According to ωB97X-D3(BJ), gaseous RhHCl⁺ (triplet, rearranged, cation of: chlorohydridorhodium) has a harmonic vibrational frequency of mode 1 of 3 (ascending order) of 216 cm-1, a harmonic vibrational frequency of mode 2 of 3 (ascending order) of 542 cm-1 and a harmonic vibrational frequency of mode 3 of 3 (ascending order) of 2935 cm-1.
According to DFT (r2SCAN), a substitutional O dopant (O_Ge) in diamond-cubic Ge (at the measured lattice, charge -2, Cs symmetry, local vibrational mode: the 2nd highest of 2) has a harmonic vibrational frequency of 318 cm-1, a harmonic mode frequency ω (64-site supercell, Brillouin zone sampled at one point) of 305 cm-1 and an ω_harm (¹⁶O→¹⁸O at defect O) of 313 cm-1.
According to HSE06 at r2SCAN's lattice, the B-vacancy pair (B_Mg–V_O) in magnesium oxide (MgO) (Fm-3m, #225) (charge +3, Cs symmetry, local vibrational mode: the 3rd highest of 4, mostly of atoms other than the defect's B) (remark: its lab check passed, but had no case like this) has a harmonic vibrational frequency of 885 cm-1.
At the r2SCAN+rVV10 level, the band of the O-H stretch of OH bonded to Hf (one mode per cell) at the reacting site before the step O-H* + HfBr4 → O-HfBr3* + HBr on hydroxylated monoclinic HfO2(-111), with 2.3 terminal OH and 2.3 bridging OH per nm² (1.3 nm² cell) (remark: such values missed their lab check in r2SCAN+rVV10) shows a harmonic frequency of 3809 cm-1, a 0→1 transition wavenumber (Morse oscillator estimate) of 3623 cm-1 and a ν̃_harm with H replaced by ²H of 2772 cm-1.
According to HSE06 at r2SCAN's lattice, Au on Si's site next to interstitial O in diamond cubic Si (Fd-3m) (charge -1, Cs symmetry, local vibrational mode: the 2nd highest of 2, mostly of atoms other than the defect's O) has a harmonic mode frequency ω (64-site supercell, Brillouin zone sampled at one point) of 609 cm-1.
At the PBEsol at r2SCAN's lattice level, a vacancy of O next to interstitial H in wurtzite ZnO (P63mc) (charge +1, C3v symmetry, local vibrational mode: the 2nd highest of 2) (remark: the H fills the vacancy) shows a harmonic mode frequency ω (72-site supercell, Brillouin zone sampled at one point) of 678 cm-1.
At the r2SCAN+rVV10 level, the band of the skeletal bend at Si bonded to C and three O (the lower in wavenumber of 2 such; 2 modes per cell) at the reacting site after the step O-H* + SiPh(OMe)3 → O-SiPh(OMe)2* + MeOH on a-SiO2 terminated by OH at an areal density of 4.1 nm⁻² (1.5 nm² cell) (remark: such values missed their lab check in r2SCAN+rVV10; one small patch, and a learned potential made the glass; the product may have lower forms; less sure, as it couples to atoms that were held) shows an intensity-weighted harmonic frequency ΣI_iω_i/ΣI_i of 493 cm-1 and a ν̃_harm with H replaced by ²H of 469 cm-1.
According to HSE06 at r2SCAN's lattice, C on the Si site (C_Si) in 3C-SiC (3C polytype, charge 0, Td symmetry, local vibrational mode: the 2nd highest of 2, 3-fold degenerate, in a phonon gap) (remark: its lab check passed, but had no case like this) has a harmonic vibrational frequency of 721 cm-1.
According to DFT (r2SCAN), the N self-interstitial (N_i) in wurtzite GaN (charge -1, Cs symmetry, local vibrational mode: the 4th highest of 5, in a phonon gap) (remark: its lab check passed, but had no case like this) has a harmonic vibrational frequency of 482 cm-1 and a harmonic wavenumber after ¹⁴N → ¹⁵N isotopic substitution at the defect N atom of 477 cm-1.
At the DFT (PBEsol) level, the band of the symmetric N-H stretch of hydrogen-bonded NH2 bonded to two Si (one mode per cell) at the reacting site after the step N-MoCl4* + NH3 → N-MoCl3(NH2)* + HCl (earlier: MoCl5 binds at N-H and loses Cl as HCl; one surface proton had also moved) on β-Si3N4(0001) with 6.0 NH2 and 6.0 NH per nm² (1.5 nm² cell) (remark: such values missed their lab check in r2SCAN+rVV10; the product may have lower forms) shows a harmonic frequency of 2709 cm-1.
At the ωB97X-D3(BJ) level, gaseous Hf(O)H⁻ (singlet, anion of: hydridooxohafnium) shows a harmonic vibrational frequency of mode 1 of 3 (ascending order) of 470 cm-1, a harmonic vibrational frequency of mode 2 of 3 (ascending order) of 903 cm-1 and a harmonic vibrational frequency of mode 3 of 3 (ascending order) of 1438 cm-1.
At the ωB97X-D3(BJ) level, gaseous HfF3⁺ (singlet, cation of: hafnium trifluoride) shows a harmonic vibrational frequency of mode 1 of 6 (ascending order) of 121 cm-1, a harmonic vibrational frequency of mode 2 of 6 (ascending order) of 176 cm-1, a harmonic vibrational frequency of mode 3 of 6 (ascending order) of 182 cm-1, a harmonic vibrational frequency of mode 4 of 6 (ascending order) of 727 cm-1, a harmonic vibrational frequency of mode 5 of 6 (ascending order) of 728 cm-1 and a harmonic vibrational frequency of mode 6 of 6 (ascending order) of 753 cm-1.
At the RPBE at r2SCAN's lattice level, the Sr-H pair (Sr_Zr–H_i) in m-ZrO2 (charge -1, C1 symmetry, local vibrational mode: the highest of 2, mainly a stretch of O-H) (remark: the structure may be metastable in r2SCAN; rough, as the stretch pulls hard on its neighbours) shows a harmonic vibrational frequency of 3290 cm-1.
According to rev-vdW-DF2, the band of the rock of CH2 bonded to C and N (mixed with the rock of CH3 bonded to C; the lower in wavenumber of 2 such; one mode per cell) at the reacting site after the step N-H* + Hf(NEtMe)4 → N-Hf(NEtMe)3* + HNEtMe on AlN(10-10) with 1 ML NH2 atop surface Al and 1 ML H atop surface N (one per site) (0.9 nm² cell) (remark: the product may have lower forms) has a harmonic frequency of 787 cm-1.
At the RPBE at r2SCAN's lattice level, the Cl-H pair (Cl_O–H_i) in α-Al2O3 (charge +2, C1 symmetry, local vibrational mode: the 2nd highest of 3, a bend or wag of H across its bond to O) shows a harmonic vibrational frequency of 1241 cm-1.
At the HSE06 at r2SCAN's lattice level, the P-H pair (P_Ge–H_i) in zinc blende Si0.5Ge0.5 (an ordered alloy, charge 0, C3v symmetry, local vibrational mode: the 3rd highest of 4, 2-fold degenerate) shows a harmonic mode frequency ω (64-site supercell, Brillouin zone sampled at one point) of 451 cm-1.